First-principles data

HSE06 gives a defect pair of Cl substituting for O and an O monovacancy (Cl_O–V_O) in zircon-type O₄SiZr (in the most stable geometry along its diffusion pathway) (remark: not checked against measurements) a lowest principal value of the elastic dipole (positive if it expands the crystal) (charge +1, Fermi level at the valence band top) of -2.4 eV, a middle principal value of the elastic dipole (positive if it expands the crystal) (charge +1, Fermi level at the valence band top) of 5.4 eV and a highest principal value of the elastic dipole (positive if it expands the crystal) (charge +1, Fermi level at the valence band top) of 21.9 eV.

HSE06//r2SCAN+rVV10 predicts that the removal of one surface atom as Ge(g) on Ge(110) with 1 ML on-top H (one per top Ge) and 8.8 O/nm² adsorbed (1.36 nm² supercell) (remark: not checked against measurements; an upper bound) has a removal energy (at the easiest site found, with any ligands taken from the surface) of 5.64 eV.

r2SCAN+rVV10 gives a Si atom (in ClH2Si; bonded to 2 H and Cl, and to O of the surface) of the adsorbed product of the step O-H* + SiH2Cl2 → O-SiH2Cl* + HCl on TiO₂(001) (anatase, hydroxylated, terminal OH at 4.7 nm⁻²) (at a coverage of 0.78/nm²) (remark: the real surface's full reconstruction is left out; the product may have lower forms) a shortest bond length Si-H of 1.47 Å, a longest bond length Si-H of 1.48 Å, a bond length Si-Cl of 2.05 Å, a bond length Si-O (to the surface) of 1.64 Å and a height above the adsorbate-free surface's top heavy atom of 1.6 Å.

PBEsol predicts that the band of the antisymmetric La-O stretch of O bonded to three La and Mo (mixed with the La-O stretch of O bonded to La and Mo; 2 modes per cell) at the reacting site after the step MoO2Cl2 → MoO2Cl* + Cl* on bare h-La₂O₃(0001) (1.2 nm² surface cell) (remark: the product may have lower forms) has a mean length of the stretching bonds of 2.363 Å.